Crystal, Case, Method, Remark, Result
underdense amorphous InGaZnO₄ of density 5.24 g/cm³, "O atom (bonded to 1 In and 3 Zn; 3.08 Å from the defect) at an O vacancy (charge 0; the missing O was bonded to 1 In, 1 Ga and 1 Zn; nearest metals Ga at 1.4 Å, Zn at 1.8 Å, In at 2.2 Å, Zn at 3.0 Å and In at 3.5 Å)", LAK on r2SCAN geometries, such values missed their lab check; a learned potential made the glass, ¹⁷O NMR quadrupolar coupling parameter C_Q 2.17 MHz
amorphous In-Zn oxide (In:Zn = 1:1), "O atom (bonded to 2 In and 2 Zn; 3.31 Å from the defect) at an O vacancy (charge +2; the missing O was bonded to 1 In and 3 Zn; nearest metals Zn at 2.0 Å, Zn at 2.2 Å, Zn at 2.5 Å, In at 2.6 Å and Zn at 3.4 Å)", r²SCAN, such values missed their lab check; a learned potential made the glass, ¹⁷O NMR quadrupolar coupling parameter C_Q -2.50 MHz; η (EFG) 0.40
non-crystalline In–Ga–Zn oxide with [In]:[Ga]:[Zn] = 2:1:1, "O atom (bonded to 1 In, 1 Ga and 2 Zn; 3.17 Å from the defect) at an O vacancy holding one H (charge +1; as H on metal; the missing O was bonded to 1 In and 2 Ga; nearest metals In at 1.9 Å, Ga at 2.4 Å, Ga at 2.7 Å, Zn at 3.2 Å and Zn at 3.3 Å)", LAK on r2SCAN geometries, such values missed their lab check; a learned potential made the glass, ¹⁷O NMR quadrupolar coupling parameter C_Q 2.79 MHz
non-crystalline In–Ga–Zn oxide with [In]:[Ga]:[Zn] = 5:1:6, "O atom (bonded to 2 In and 2 Zn at 1.97 to 2.41 Å), defect-free, quenched sample 4", LAK on r2SCAN geometries, such values missed their lab check; a learned potential made the glass, ¹⁷O NMR quadrupolar coupling parameter C_Q 3.08 MHz
amorphous Ga₂O₃, "O atom (bonded to 4 Ga at 1.90 to 2.30 Å), defect-free, quenched sample 3", r²SCAN, such values missed their lab check; a learned potential made the glass, ¹⁷O NMR quadrupolar coupling parameter C_Q 3.86 MHz; η (EFG) 0.14